{"formula": "WAs", "sg": "I41md", "xc": "DFT (LDA)", "density of states within about 0.2 eV of the Fermi level [states/eV per atom]": 0.618, "mean Fermi velocity [10⁵ m/s]": 4.161}
{"formula": "ScSbGe2Te2", "sg": "P4mm", "xc": "DFT-PBEsol", "density of states within about 0.2 eV of the Fermi level [states/eV per atom]": 0.483}